DFT results

compound & symmetry & system & functional & remark & result \\
\hline
AuCuSb$_{2}$ (gold copper antimonide) & - & (10-10) film, roughly 11 angstroms thick & DFT (PBE) & doubtful & density of states within about 0.2 eV of the Fermi level 0.313 states/eV per atom \\
alpha-titanium(III) bromide & - & - & r2SCAN+rVV10 & doubtful: the run may have ended in a false, metastable or unconverged electronic or spin state & density of states within about 0.2 eV of the Fermi level 0.716 states/eV per atom; spin polarisation near the Fermi level 100 % \\
PbGe (lead germanide) & R-3m, rhombohedral & (11-20) face, 3.4 Å thin film & DFT-LDA & doubtful & density of states within about 0.2 eV of the Fermi level 0.608 states/eV per atom \\
indium metal (In) & - & (001) film, ~9 Å thick, outermost In replaced by Ga & DFT (PBE) & doubtful & density of states within about 0.2 eV of the Fermi level 0.385 states/eV per atom \\